First-principles data

Q: What does LAK give for the neutral Al vacancy (site 2 of 3) in hexagonal CuAl₅ in P6̄m2 (simulation box of 24 atoms)?
A: The near-Fermi-level density of states (DOS, window half-width ≈ 0.4 eV) is 0.366 states/eV per atom.